Calculated properties

With r2SCAN+U, we obtain for triclinic Fe₅(PO₄)₄ (P1̄) a magnetic moment of 0.00 μB/atom.
With DFT (r2SCAN), we obtain for orthorhombic Ca₃Pd₆Bi₅ (Immm) a formation energy of -0.60 eV/atom.
With the relaxation of a second structure type (r2SCAN), we obtain for cubic NbRhSb (F4̄3m) a computed change of the functional's gap to the ZrBeSi-type form of 0.00 eV and a change of volume to the ZrBeSi-type form of -12.4 %.
With DFT (r2SCAN), we obtain for the (011̄2) surface of rhombohedral V₇W (R3̄m) a surface energy of 2.57 J/m2.
With DFT (r2SCAN), we obtain for hexagonal TmMn₆InSn₅ (P6̄m2) (remark: 4f moments left out) a largest atomic moment of 3.69 μB, a magnetisation of 0.00 T, a size of the spin polarisation at Fermi level of 0.00 % and a lead of parallel spins over the best other order of -12 meV per magnetic atom.
With DFT (r2SCAN), we obtain for CuCdAlTe3 (I-42d) a magnetic moment of 0.00 μB/atom.
With hybrid DFT (HSE06), we obtain for monoclinic CaLaCrVO₆ (Pc) a bulk modulus in HSE06 of 193.6 GPa, a shear modulus in HSE06 of 102 GPa and a Young's modulus in HSE06 of 260 GPa.
Calculations on tetragonal BaMgPF (P4/nmm) with hybrid DFT (HSE06) yield a computed least direct gap of 2.46 eV.
With DFT (r2SCAN), we obtain for rhombohedral ordered GeTe₀.₅Se₀.₅ (R3̄m) a magnetic moment of 0.00 μB/atom.
Calculations on Y3Zr2N4 (P-3m1) with the RPA on formation and cohesion (on r2SCAN's orbitals) yield a cohesive energy by the RPA of 6.50 eV per atom.
Calculations on the (11-1) surface of Y2O2(O2) (C2/m) with DFT (PBEsol) yield an ionization potential of 5.06 eV.
With r2SCAN+U, we obtain for post-spinel NaMn₂O₄ a shear modulus of 74 GPa and a Young's modulus of 184 GPa.
Calculations on SrC4H4O6·H2O (P21) with diffusion Monte Carlo on cohesion (with LDA's fixed nodes) yield a cohesive energy by diffusion Monte Carlo of 4.85 eV per atom.
Calculations on tetragonal ZnBeGe₂N₄ (I4̄) with AFQMC on the volume (with the RPA's size correction) yield a bulk modulus by AFQMC of 194 GPa, a volume by AFQMC of 10.32 Å³ per atom and a correction by AFQMC to the volume of 0.9 %.
With DFT (r2SCAN), we obtain for triclinic Mn₃PaO₆ (P1) a bulk modulus of 121 GPa.
Calculations on tetragonal K₂WCl₆ (I4/mmm) with DFT (r2SCAN) yield a magnetic moment of 0.00 μB/atom.